Calculated properties

Within DD-PBE0 on HSE06 geometries, chlorine replacing oxygen adjacent to carbon replacing oxygen in monoclinic ZrO2 [P2_1/c] (charge 0, spin 1/2, on the O site with 4 Zr at a mean 2.21 Å and the O site with 3 Zr at a mean 2.09 Å, about C1 symmetry, nucleus: Cl with 3 Zr at 2.43 to 2.58 Å, 1 C at 2.49 Å and 3 O at 2.67 to 2.78 Å, part of the defect, 2.49 Å from the atom with the most spin) (remark: this charge is never the stable one) is found to have a ³⁵Cl NQCC of 13.0 MHz and a net unpaired spin inside the atomic Voronoi polyhedron of 0.095 electrons.

Gallium replacing silicon adjacent to chlorine replacing carbon in 4H-SiC (4H polytype, charge -1, spin 1/2, on the hexagonal site of C and the hexagonal site of Si, about C1 symmetry, nucleus: Cl with 2 Si at 2.15 to 2.45 Å and 1 Ga at 2.32 Å, part of the defect, 2.45 Å from the atom with the most spin) was studied in DFT-HSE06, where its ³⁵Cl NQCC equals -17.8 MHz, its EFG asymmetry parameter η equals 0.63, its net unpaired spin inside the atomic Voronoi polyhedron equals 0.019 electrons, its s-projected spin magnetization within the atom's PAW sphere equals 0.002 electrons, its PAW-sphere p spin population of the atom equals 0.010 electrons and its d-orbital spin population in the atom's PAW sphere equals 0.003 electrons.